First-principles data

formula & space group & case & functional & remark & result \\
\hline
amorphous oxide with a metal composition of In:Ga:Zn = 3:1:2 & - & Zn atom (neighbours O at 1.87, 1.92, 2.00 and 2.02 Å; nearest metal Zn at 2.86 Å; 2.52 Å from the defect) at interstitial H (charge +1; as a hydroxyl; nearest metals Zn at 2.5 Å, In at 2.5 Å, Zn at 2.7 Å, In at 2.8 Å and Ga at 3.5 Å) & r²SCAN & such values missed their lab check; a learned potential made the glass; includes a lasting rearrangement of the glass & C_Q(⁶⁷Zn) -25.2 MHz; EFG tensor asymmetry 0.64 \\
the fourth transition state in the aqueous cleavage of the Si-O bond of SiF3-OB(OH)2 (a cluster model of borosilicate glass) by acid hydrolysis with H3O⁺ & - & 3 further explicit waters, etchant at 1 mol/L, associative path; at this point: Si-O breaks and H transfer & ωB97M-V/SMD//B3LYP-D4 & - & Wiberg index of the scissile Si–O bond to the leaving group 0.09; intrinsic atomic orbital partial charge on the central silicon atom 2.04 e; partial charge on the leaving oxygen from intrinsic atomic orbital analysis -0.73 e \\
M-phase (P21/c) HfO$_2$ (011) film with 8 layers of metal ions and vacuum on both sides & - & after adsorption of 2 H$_2$O per 37 Å² on each of the two surfaces & LDA on r2SCAN+rVV10 geometries & the same calculation in r2SCAN+rVV10 missed its lab check & surface energy per unit area (mean of both faces, relative to the crystal and free H2O at 0 K) 0.1 J m-2; adsorption energy per H$_2$O relative to the bare film (negative if favorable) -2.042 eV \\
the reaction RhCl2* → RhCl* + Cl* on Rh(211) & - & - & RPBE//rev-vdW-DF2 & this method puts whole depositions too far uphill & ΔE$_{rxn}$ (species adsorbed separately) -0.51 eV \\
gas-phase oxidative addition Ir(C2H4)(acac) + NH3 → IrH(C2H4)(acac)(NH2) & - & acac: acetylacetonate & ωB97X-D3(BJ) & - & activation entropy at 298 K and 1 bar relative to the separated reactants on the singlet surface -157.1 J/(mol K); zero-point vibrational energy contribution to the enthalpy of activation from separated reactants along the singlet path 0.1 kJ/mol \\
clean Mo(110) surface & - & RuO4 adsorbed, 1.12 nm² supercell, gas pressure 10 Pa & transition-state theory on r2SCAN+rVV10 & - & log10 θ$_{eq}$ of the intact molecule at 250 °C, neglecting reactions 0.0 \\
gas-phase dissociation n-C3F7OCH3 → CH3OCFCF2CF3 + F & - & parent molecule: heptafluoropropyl methyl ether & ωB97M-V//ωB97X-D3(BJ) & not checked against measurements & energy required to break the bond at T = 0 K 5.18 eV \\
the reaction CH2CHCH2* + O* → CH2CCH2* + OH* on Ir(211) & - & - & rev-vdW-DF2 & not checked against measurements & ΔE$_{rxn}$ (species adsorbed separately) 0.42 eV \\
Na adatom on free-standing monolayer h-BN & - & - & rev-vdW-DF2 & not checked against measurements & binding energy of the free neutral atom to the sheet (positive if bound) 0.15 eV \\
nickel monosilicide (NiSi) & Pnma, orthorhombic & substrate-free layer, 0.84 nm thick, parallel to the (001) plane, 12 atomic layers, Si termination top and bottom, bulk-truncated d$_{12}$(Si–Ni) = 0.59 Å, ordered F adatoms (5.9 nm⁻²) on the top face only & r²SCAN & - & F height above the topmost atom of the film 1.58 Å; smallest F adatom–Si nearest-neighbour separation 1.61 Å \\
layered hexagonal GaN doped with 25 cat% Sc, held flat & - & unstressed, disorder represented by a single Ga$_{36}$Sc$_{12}$N$_{48}$ quasirandom cell & r2SCAN+rVV10 & - & lattice constant a 3.414 Å; cell length c 4.572 Å \\
TiO$_2$ (structure type: anatase) & - & (100) film biaxially strained by 0%, I41/amd structure, indexed on the parent anatase cell, single domain, clamped at constant strain, 0 K & LDA & the same calculation in r2SCAN+rVV10 missed its lab check & out-of-plane differential permittivity averaged over fields from −1 to +1 MV/cm 53.0; out-of-plane ΔP at 1 MV/cm 4.61 μC/cm2; capacitive energy density at 1 MV/cm (E ⊥ film plane) 2.29 J/cm³ \\
interstitial H in a-InGaZnO$_4$ at a reduced density of 5.24 g/cm³ & - & site-averaged & HSE06 (relaxed in HSE06) & a learned potential made the glass; probably too shallow; leaves out levels buried in the valence band, so may be too shallow & filled Kohn-Sham level of H relative to the conduction band minimum, charge -1 -2.13 eV \\
clean Cu(111) surface & - & reaction Ru(tmm)(CO)3 → Ru(tmm)(CO)2* + CO* (Ru(tmm)(CO)3 = tricarbonyl(trimethylenemethane)ruthenium) at a full inhibitor layer of ethanol (bound by EtOH → C2H5O* + ½ H2; 4.7 per nm²), 1.48 nm² supercell, gas pressure 10 Pa & transition-state theory on r2SCAN+rVV10 & not checked against measurements; the inhibitors move aside, over an unknown barrier; the product can fall back, so it assumes a further step that takes 1 s; the top may be a constrained point on the way into the layer; with estimated vibrations & log10(r$_{net}$ / s⁻¹) per site at 150 °C, competing reactions neglected -15.7; log10(r$_{net}$ / s⁻¹) per site at 250 °C, competing reactions neglected -15.2; log10(r$_{net}$ / s⁻¹) per site at 350 °C, competing reactions neglected -14.9 \\
the gas-phase reaction LaCl3(NH2Me) → LaCl3 + MeNH2 & - & - & a collision-limit estimate on PBE0-D3(BJ) & not checked against measurements & log₁₀ of the upper-bound high-pressure-limit rate coefficient in s⁻¹ at 200 °C 4.0; log₁₀ of the upper-bound high-pressure-limit rate coefficient in s⁻¹ at 300 °C 6.5; log₁₀ of the upper-bound high-pressure-limit rate coefficient in s⁻¹ at 400 °C 8.2 \\
amorphous SiO$_2$ slab bearing 4.1 OH per square nanometer of surface & - & band of the Si-O stretch of OH bonded to Si (mixed with the motion of the slab's own bonds; the lower in wavenumber of 2 such; one mode per cell) at the reacting site before the step O-H* + SiH2I2 → O-SiH2I* + HI, cell area 1.5 nm² & r2SCAN+rVV10 & one small patch, and a learned potential made the glass; less sure, as it couples to atoms that were held & share of the assigned vibration in the band 60 % \\